{"formula": "low-density a-InGaZnO4 model with ρ = 5.24 g·cm⁻³", "case": "O atom (bonded to 1 In and 2 Ga; 2.90 Å from the defect) at interstitial H (charge +1; as a hydroxyl; nearest metals Zn at 2.4 Å, In at 2.6 Å, In at 2.9 Å, In at 3.1 Å and Ga at 3.2 Å)", "xc": "DFT (r2SCAN)", "remark": "such values missed their lab check; a learned potential made the glass", "oxygen-17 quadrupolar coupling C_Q [MHz]": 3.01, "asymmetry parameter η of the electric field gradient tensor": 0.82}